FePt₅Zn₄ in P4/mmm was studied in HSE12, where its calculated band gap equals 0.00 eV.

An ultrathin sheet of ordered In₀.₅Ga₀.₅Se in Pmma (2-layer) was studied in HSE12s, where its calculated band gap equals 2.12 eV.

The (110) surface of MoCoGa in F-43m (11.8 Å film) was studied in r²SCAN, where its calculated band gap equals 0.00 eV.

RhCo3 in Pm-3m was studied in BLYP, where its calculated band gap equals 0.00 eV.